DFT results

Crystal, Symmetry, Case, Functional, Remark, Formation energy per atom [eV per atom]
Hf2CoCuGe2, P3m1, -, DFT (r2SCAN), -, -0.60
Ca2Ni2GaC, Immm, -, DFT (PBEsol), -, -0.33
BaScAu, P4/nmm, -, r2SCAN+SOC, doubtful: it includes the strain energy of another functional's geometry, -0.61
Hf2SnSSe5, Cm, "isolated sheet, 1L nanosheet", SevenNet-0+D3(BJ) (machine-learned potential), -, -1.00
Zn3S2Te, P6_3mc, -, DFT (PBEsol), -, -0.62
Ni3GeSe4, I-42m, -, hybrid DFT (HSE06), doubtful: it includes the strain energy of another functional's geometry, -0.17
Nb4Mo8IrRh3, Cm, -, hybrid DFT (HSE06), doubtful: it includes the strain energy of another functional's geometry, -0.14
YZr4N4, I4/m, -, hybrid DFT (HSE06), doubtful: it includes the strain energy of another functional's geometry, -1.66
Po3Se, Im-3m, -, hybrid DFT (HSE06), -, 0.11
MgWSe4, P2/c, -, TPSS, doubtful: it includes the strain energy of another functional's geometry, -0.45
ScPt2Si, Cmcm, -, DFT (PBEsol), -, -1.19
B5P2AsSb2, P1, -, PET-MAD-S 1.6 (machine-learned potential), -, -0.03
Zn2SnSiN4, Pmn2_1, -, DFT (PBEsol), -, -0.46
Co3Ni2AgAl15, Cm, -, optB88-vdW, doubtful: it includes the strain energy of another functional's geometry, -0.17
Ge3SeTe2, P3m1, -, BEEF-vdW, doubtful: it includes the strain energy of another functional's geometry, -0.12
Tl2CdGeS4, I-42m, -, DFT (r2SCAN), -, -0.57
BaNiGe, Cmce, -, MACE-MPA-0 (machine-learned potential), -, -0.52
MgZrNi2Bi2, I-42d, -, DFT (r2SCAN), -, -0.42
Ag3Al, C2/m, -, hybrid DFT (HSE06), doubtful: it includes the strain energy of another functional's geometry, -0.05
AuAsSe, Pca2_1, -, rev-vdW-DF2, -, -0.04
Pb7S6Te, R-3m, -, DFT-LDA, -, -0.57
SnGeSiO6, P312, -, hybrid DFT (HSE06), -, -2.08
Li2Y2I5Br3, Cm, -, r2SCAN+D3(BJ), -, -1.95
Y6P5Bi, C2/m, -, DFT (PBEsol), -, -1.51
SrGa2Te4, Cccm, -, MACE-MPA-0 (machine-learned potential), -, -0.79
Sr2BiSbO6, R3, -, DFT-LDA, doubtful: it includes the strain energy of another functional's geometry, -2.35
Pt4NiAl4Co, Amm2, -, PET-OMat-S (machine-learned potential), -, -0.75
La2Pd6Al, P-3m1, -, DFT (PBEsol), -, -0.83
Zr4AuAs, P4/mcc, -, r2SCAN+SOC, doubtful: it includes the strain energy of another functional's geometry, -0.73
Bi3TeSe3, P2_1/m, -, DFT (r2SCAN), -, -0.27
ScO2, C2/m, -, DFT (r2SCAN), -, -3.15
Ca4Nb4Sn3Ge, Amm2, -, DFT (r2SCAN), -, -0.39